DFT results

With r2SCAN, we obtain for KYTi2O6 (P4/mmm, no. 123) (remark: doubtful) a m_e* of 0.62 mₑ.
Calculations on cubic CaHfO3 (at 12 gigapascals) with PBEsol yield an atomic volume of 13 Å³ per atom.
Calculations on SrCdPCl (Pmm2, no. 25) with PET-OMat-S (machine-learned potential) yield a modulus of rigidity (Hill average) of 14.26 GPa, a polycrystalline Young's modulus (Hill) of 37.37 GPa, a VRH Poisson's ratio of 0.310, a longitudinal sound velocity v_l (polycrystalline) of 3.571 km/s, an aggregate shear-wave velocity V_S of 1.872 km/s and a Debye temperature from elastic wave velocities of 207.3 K.
Calculations on CaIn2Si2 (P4mm, no. 99) (biaxially strained by +2% in the (001) plane) with r2SCAN yield an out-of-plane strain ε_⊥ for the (001) orientation of -1.218 %.
With r2SCAN, we obtain for Hf4CN3 (Pm-3m) an atomic volume of 12 Å³ per atom.
With LDA, we obtain for CrNiAs (P-62m, no. 189) (uniaxial strain ∥ [11-20]: -0.75%) an average lateral strain of 0.246 %.
With GW (G0W0@PBEsol), we obtain for CdHgZnTe3 (Imm2, no. 44) a computed lowest direct band-gap energy E_dir of 0.851 eV.
Calculations on CsNbS3 (Pm-3m, no. 221) with LDA yield a near-Fermi-level density of states (DOS, window half-width ≈ 0.2 eV) of 0.389 states/eV per atom.
With PET-OMAD-S+D3(BJ) (machine-learned potential), we obtain for ordered SnS1.5Se0.5 (P3m1, no. 156) (at 1 gigapascals) an atomic volume of 21 Å³ per atom.
Calculations on Ga3As2Sb (Cm, no. 8) with PBEsol yield an atomic volume of 25 Å³ per atom.
Calculations on CsReN2F2 (C2/c) (+1% uniaxial strain along [100]) with PBEsol yield a longest N–neighbour distance in the first coordination sphere of 1.744 Å and an average lateral strain of -0.182 %.
Calculations on Na3Cl2Br (I4/mmm, no. 139) (biaxially strained by +1% in the (110) plane) with PBEsol yield a total energy per atom referenced to zero strain of 0.410 meV per atom and a ⟨σ_∥⟩ (tension positive) of 0.552 GPa.